{"compound": "clean Ta(110) surface", "system": "O atom (in C5O5W; bonded to C; one of 2 alike) of reacted W(CO)6 (split into C5O5W (on Ta) and CO (on Ta)), surface coverage 0.81 nm⁻²", "method": "PBEsol ΔSCF on r2SCAN+rVV10 geometries", "remark": "its lab check passed, but had no case like this; other products may be lower; a charge-transfer final state, so the main line may lie higher", "O 1s binding energy (referenced to the Fermi level, calibrated to one measured line) [eV]": 532.25}